We ran RPBE ΔSCF on r2SCAN+rVV10 geometries on a surface Mo atom (bonded to 10 Mo, and to 2 C of the adsorbate; 0.1 Å above the adsorbate-free surface's top heavy atom; one of 2 alike) beside intact adsorbed C2H2 on clean Mo(110) (adsorption density 0.89 nm⁻²) and found that its Mo 3d5/2 core-level binding energy (CLBE, Fermi-level reference, aligned to one measured peak) is 227.85 eV and its ΔBE(Mo 3d5/2) vs. the substrate peak is -0.05 eV.